Simulation summary

formula, symmetry, functional, phonon-limited resistivity at 300 K along the most conductive direction (r2SCAN) [μΩ·cm]
LiPdTe, F-43m, r2SCAN, 19.95